We ran r2SCAN+rVV10 on Tl2AcS8 (C2/m) and found that its minimum S–S interatomic distance is 2.03 Å, its nearest-neighbour bond length d(Ac–S) is 3.07 Å and its nearest-neighbour bond length d(Tl–S) is 3.09 Å.
When Ir₂CuInB (#123) is calculated with r2SCAN, the nearest-neighbour bond length d(Cu–B) is 2.03 Å, the nearest-neighbour bond length d(Ir–B) is 2.06 Å and the nearest-neighbour bond length d(Ir–In) is 2.89 Å.
We ran r2SCAN on La₂Au₄Al₃Ge (#115) and found that its nearest-neighbour bond length d(Au–Al) is 2.53 Å, its nearest-neighbour bond length d(Au–Ge) is 2.62 Å and its nearest-neighbour bond length d(La–Au) is 3.39 Å.
When AgZn₂Al₃ (#36) is calculated with r2SCAN, the nearest-neighbour bond length d(Zn–Al) is 2.54 Å and the nearest-neighbour bond length d(Ag–Zn) is 2.64 Å.
When Y₂MgF₈ (#12) is calculated with r2SCAN, the nearest-neighbour bond length d(Mg–F) is 1.89 Å and the nearest-neighbour bond length d(Y–F) is 2.10 Å.
We ran r2SCAN on LiHg₂AlS₄ (#82) and found that its nearest-neighbour bond length d(Al–S) is 2.26 Å, its nearest-neighbour bond length d(Li–S) is 2.41 Å and its nearest-neighbour bond length d(Hg–S) is 2.56 Å.
We ran r2SCAN on Ti2CoPt9 (P4/mmm) and found that its nearest-neighbour bond length d(Ti–Pt) is 2.70 Å, its nearest-neighbour bond length d(Co–Pt) is 2.76 Å and its minimum Pt–Pt interatomic distance is 2.76 Å.
We ran r2SCAN on Li₄NiHgSn₂ (#115) and found that its nearest-neighbour bond length d(Li–Sn) is 2.65 Å, its nearest-neighbour bond length d(Ni–Sn) is 2.65 Å, its minimum Li–Li interatomic distance is 2.71 Å and its nearest-neighbour bond length d(Li–Hg) is 2.86 Å.